Simulation summary

Formula; Space group; System; Method; Remark; Quadrupolar coupling constant of ⁹¹Zr [MHz]
monoclinic zirconium dioxide; #14; substitutional Ta impurity at the Zr site next to a substitutional Cl impurity at the O site (TaZr–ClO), charge 0, spin 1, on the O site with 3 Zr at a mean 2.09 Å, about C1 symmetry, nucleus: Zr with 6 O at 2.03 to 2.26 Å and 1 Cl at 2.61 Å, 3.63 Å from the atom with the most spin; PBEsol on HSE06 geometries; "not checked against measurements; the sign means little, as η is near 1"; -35.7
ordered Hf0.5Zr0.5O2; #7; substitutional Y impurity at the Hf site next to a substitutional F impurity at the O site (YHf–FO), polar orthorhombic phase, Hf and Zr in alternate (001) planes, charge -1, spin 1/2, on the O site with 1 Hf and 2 Zr at a mean 2.11 Å, about C1 symmetry, nucleus: Zr with 7 O at 2.07 to 2.21 Å, 3.31 Å from the atom with the most spin; DD-PBE0 on HSE06 geometries; "not checked against measurements; this charge is never the stable one"; 12.5